Simulation summary

* Lu5GdN6 (C2/m, no. 12): hybrid DFT (HSE06) hole mass (harmonic mean over directions) 0.311 m_e, largest spin moment on one atom 6.953 μB
* σ-Ta2Al (P42/mnm), -2.4% biaxial strain in the (001) plane: DFT-PBEsol density of states within about 0.4 eV of the Fermi level 0.600 states/eV per atom, energy relative to the unstrained cell 24.36 meV/atom, mean in-plane stress, positive in tension -10.09 GPa
* Ir8Re (I4/mmm, no. 139): DFT-PBEsol elastic constant C33 650.0 GPa, elastic constant C44 293.8 GPa, Poisson's ratio (Hill average) 0.237, longitudinal speed of sound in a polycrystal 5.639 km/s, transverse speed of sound in a polycrystal 3.311 km/s, elastic Debye temperature 452.5 K
* GaAlSSe2 (Cm, no. 8), Cm configuration, 71% heteroatomic pairs: DFT (r2SCAN) energy relative to the Cc order 0.095 meV/atom
* Ta2SrBa2O8 (R-3m, no. 166): PET-OMat-S+D3(BJ) (machine-learned potential) elastic constant C11 86.17 GPa, elastic constant C12 51.40 GPa, elastic constant C13 61.83 GPa, elastic constant C33 184.7 GPa, elastic constant C44 -12.52 GPa
* MoFe2 (P63/mmc, no. 194): MS2 net moment 0.7 μB/atom
* Ga4CdP4S (R3m, no. 160), +0.75% isotropic strain within the (10-10) plane: hybrid DFT (HSE06) lattice constant c 48.85 Å, density 4.246 g/cm³, mean distance to the nearest neighbour 2.375 Å, shortest distance from Ga to its first shell of neighbours 2.310 Å, longest distance from Ga to its first shell of neighbours 2.392 Å, strain normal to the (10-10) plane -0.463 %
* SnTi4S10 (C2/m, no. 12), ε_biax = +3.6% in the (001) plane, all other strains zero: HSE06+D3 calculated band gap 1.1 eV
* C8H7BrS2 (P-1, no. 2): rVV10 shear modulus (Hill average) 6.00 GPa, Young's modulus (Hill average) 15.64 GPa, Poisson's ratio (Hill average) 0.302
* MnHgF2 (C2/m), +3% biaxial strain in the (001) plane: DFT-PBEsol net moment 0.0 μB/atom
* Hf9Ni11 (I4/m), at 2 GPa: hybrid DFT (HSE06) density of states within about 0.4 eV of the Fermi level 0.425 states/eV per atom
* In3B5N5As3 (P3m1, no. 156): r²SCAN+rVV10 energy of formation 0.4 eV/atom